| Compound | Symmetry | Theory | Remark | Highest optical phonon frequency at Γ [cm⁻¹] |
|---|---|---|---|---|
| FeCo₄ | P-3m1, trigonal | r²SCAN | without LO-TO splitting | 324 |